{"formula": "LaYMo2O8", "sg": "I-4m2", "xc": "MS0", "remark": "doubtful: it includes the strain energy of another functional's geometry", "ΔE_mix vs. I41/amd LaMoO4 and I41/amd YMoO4 [meV per atom]": 13.75}